First-principles data

r2SCAN+rVV10 and r2SCAN predicts that Cd2Zn2Te3Se [C2] (remark: signs depend on the cell's orientation) has a piezoelectric strain tensor component d14 of 0.6 pC/N, a piezoelectric strain tensor component d16 of -2.1 pC/N, a piezoelectric strain tensor component d21 of -1.1 pC/N, a piezoelectric strain tensor component d22 of -0.3 pC/N, a piezoelectric strain tensor component d23 of 1.1 pC/N and a piezoelectric strain tensor component d25 of 1.2 pC/N.
r2SCAN+rVV10 predicts that RbAuS [#63] has a √⟨u_a²⟩ of S at 298 K of 0.182 Å, a √⟨u_b²⟩ of S at 298 K of 0.147 Å and a root-mean-square displacement of sulfur along the c axis at 298 K of 0.162 Å.
HSE06 + spin-orbit coupling predicts that p-type carriers in WMoSe4 [#164] has a thermopower S with 1e+18 carriers/cm³ at 300 K of 520 uV/K, a thermopower S with 1e+19 carriers/cm³ at 300 K of 321 uV/K, a thermopower S with 1e+20 carriers/cm³ at 300 K of 126 uV/K and a thermopower S with 1e+21 carriers/cm³ at 300 K of 29 uV/K.
r²SCAN gives LaIn3S6 [#11] an energy above the convex hull of 31 meV/atom, an E_coh of 4.07 eV/atom and a crystal density of 4.96 g/cm^3. When LaIn3S6 (orthorhombic, Pbam) is measured, the density is 4.1 g/cm³ (directly measured density).